ordered Sc$_{0.5}$Ga$_{0.5}$N (space group P4/mmm) by DFT (PBE) (remark: doubtful: it includes the strain energy of another functional's geometry) → alloy formation enthalpy from the Fm$\bar{3}$m parent compounds ScN and GaN 85.03 meV per atom